Calculated properties

Cu3TaTe4 (P-43m) was studied in DFT-r2SCAN, where its r2SCAN-calculated ε_inf equals 8.43.